DFT results

Q: What does B2GP-PLYP-D3(BJ)//ωB97X-D3(BJ) give for gaseous MnMe(CO)3⁻ (doublet, anion of: tricarbonyl(methyl)manganese) (remark: spin-contaminated)?
A: The electronic energy of the quartet relative to the doublet is 0.86 eV.

Q: What does r²SCAN-D4//ωB97X-D3(BJ) give for gaseous Rh(acac)⁻ (doublet, anion of: (acetylacetonato)rhodium) (remark: a ground state's spin is unsure)?
A: The electronic energy of the quartet relative to the doublet is 0.09 eV.

Task: estimate the r²SCAN-D4//ωB97X-D3(BJ) result for gaseous Mo(PhEt)(CO)2⁺ (doublet, cation of: dicarbonyl(ethylbenzene)molybdenum).
Answer: electronic energy of the quartet relative to the doublet 0.33 eV

Task: estimate the r²SCAN-D4//ωB97X-D3(BJ) result for gaseous Mo(C2H4)(CO)2⁺ (doublet, cation of: dicarbonyl(ethylene)molybdenum) (remark: a ground state's spin is unsure).
Answer: electronic energy of the quartet relative to the doublet 0.24 eV

Q: What does r²SCAN-D4//ωB97X-D3(BJ) give for gaseous RhF2(OH)⁺ (doublet, cation of: difluoro(hydroxo)rhodium) (remark: a ground state's spin is unsure)?
A: The electronic energy of the quartet relative to the doublet is -0.02 eV.

Q: What does B2GP-PLYP-D3(BJ)//ωB97X-D3(BJ) give for gaseous Mo(CO)2⁻ (doublet, anion of: dicarbonylmolybdenum)?
A: The electronic energy of the quartet relative to the doublet is 0.33 eV.

Q: What does r²SCAN-D4//ωB97X-D3(BJ) give for gaseous OsOCl2⁻ (doublet, anion of: dichlorooxoosmium)?
A: The electronic energy of the quartet relative to the doublet is 0.24 eV.

Task: estimate the PBE0-D3(BJ)//ωB97X-D3(BJ) result for gaseous IrF5⁻ (doublet, anion of: iridium pentafluoride).
Answer: electronic energy of the quartet relative to the doublet 0.21 eV

Q: What does ωB97M-V//ωB97X-D3(BJ) give for gaseous Nb(OEt)3⁻ (doublet, anion of: triethoxoniobium) (remark: the ion is at best metastable)?
A: The electronic energy of the quartet relative to the doublet is 0.18 eV.

Q: What does ωB97M-V//ωB97X-D3(BJ) give for gaseous RhOBr2 (name: dibromooxorhodium)?
A: The electronic energy of the quartet relative to the doublet is 0.61 eV.

Q: What does PBE0-D3(BJ)//ωB97X-D3(BJ) give for gaseous Mo(C4H6)(CO)⁺ (doublet, cation of: (butadiene)(carbonyl)molybdenum) (remark: a ground state's spin is unsure)?
A: The electronic energy of the quartet relative to the doublet is 0.12 eV.

Task: estimate the r²SCAN-D4//ωB97X-D3(BJ) result for gaseous ZrEtCl⁻ (doublet, anion of: chloro(ethyl)zirconium).
Answer: electronic energy of the quartet relative to the doublet 0.08 eV

Task: estimate the B2GP-PLYP-D3(BJ)//ωB97X-D3(BJ) result for gaseous RhH⁻ (doublet, anion of: rhodium monohydride) (remark: spin-contaminated).
Answer: electronic energy of the quartet relative to the doublet 0.47 eV

Q: What does PBE0-D3(BJ)//ωB97X-D3(BJ) give for gaseous PtBr2⁺ (doublet, cation of: platinum dibromide) (remark: a ground state's spin is unsure)?
A: The electronic energy of the quartet relative to the doublet is -0.10 eV.

Q: What does r²SCAN-D4//ωB97X-D3(BJ) give for gaseous FeBr2(CO)4⁺ (doublet, cation of: dibromotetracarbonyliron)?
A: The electronic energy of the quartet relative to the doublet is 0.98 eV.

Q: What does ωB97M-V//ωB97X-D3(BJ) give for gaseous PtOBr2⁺ (doublet, cation of: dibromooxoplatinum)?
A: The electronic energy of the quartet relative to the doublet is 0.55 eV.